First-principles data

Sr2IrN2 (001) surface in I4/mmm, film thickness 18.6 Å / r²SCAN+SOC / electronic DOS in a window of about ±0.2 eV centered on the Fermi energy: 0.729 states/eV per atom
Pd2Ni6N in Fm-3m / DFT (LDA) / electronic DOS in a window of about ±0.2 eV centered on the Fermi energy: 1.347 states/eV per atom
HfNb2Mo in P4/mmm, (110) surface, 6.8 Å film / DFT (PBEsol) / electronic DOS in a window of about ±0.2 eV centered on the Fermi energy: 1.196 states/eV per atom
LaRuIn4 (001) surface in Pmma, film thickness 14.8 Å / DFT (PBEsol) / electronic DOS in a window of about ±0.2 eV centered on the Fermi energy: 0.530 states/eV per atom
Nb2Al3 (100) surface in C2/m, film thickness 10.4 Å / DFT (PBEsol) / electronic DOS in a window of about ±0.2 eV centered on the Fermi energy: 0.528 states/eV per atom
Y3Se2S2 in C2/m, (001) surface, 6.8 Å film / WC / electronic DOS in a window of about ±0.2 eV centered on the Fermi energy: 0.365 states/eV per atom
Ti5CrN6 (010) surface in C2/m, film thickness 4.4 Å / hybrid DFT (HSE06) (remark: not the ground state) / electronic DOS in a window of about ±0.2 eV centered on the Fermi energy: 0.261 states/eV per atom / degree of spin polarisation around E_F: -57.37 % / largest on-site spin moment: 2.335 μ_B
Mn2Rh3Ge, (010) film, ≈13-Å-thick layer, indices in the ordered crystal's lattice basis / DFT (r2SCAN) / electronic DOS in a window of about ±0.2 eV centered on the Fermi energy: 0.444 states/eV per atom / degree of spin polarisation around E_F: 37.00 % / largest on-site spin moment: 4.203 μ_B
Ni3Te2Se4 (010) surface in C2/m, film thickness 7.3 Å / r²SCAN+rVV10 / electronic DOS in a window of about ±0.2 eV centered on the Fermi energy: 0.506 states/eV per atom
TiCu3Al2 (10-10) surface in P6_3/mmc, film thickness 7.1 Å / SG4 / electronic DOS in a window of about ±0.2 eV centered on the Fermi energy: 0.687 states/eV per atom
PdAuSn6Sb2 (100) surface in C2, film thickness 11.6 Å / DFT (LDA) / electronic DOS in a window of about ±0.2 eV centered on the Fermi energy: 0.408 states/eV per atom
Rh4Pd, (001) film, ≈14-Å-thick layer, film plane {110} in the underlying cubic frame, outermost Rh exchanged for Pt / HISS / electronic DOS in a window of about ±0.2 eV centered on the Fermi energy: 0.865 states/eV per atom
Mg3Zn2Sn (110) surface in P4/mmm, film thickness 11.7 Å / DFT (LDA) / electronic DOS in a window of about ±0.2 eV centered on the Fermi energy: 0.385 states/eV per atom
Sc2ZrN3 in P-3m1 / DFT (r2SCAN) / electronic DOS in a window of about ±0.2 eV centered on the Fermi energy: 0.167 states/eV per atom
Pt2AuZn3 in P4/mmm / hybrid DFT (HSE06) / electronic DOS in a window of about ±0.2 eV centered on the Fermi energy: 0.224 states/eV per atom
Pt3Au2Cu4 (100) surface in C2/m, film thickness 12.0 Å / BEEF-vdW (remark: doubtful) / electronic DOS in a window of about ±0.2 eV centered on the Fermi energy: 0.461 states/eV per atom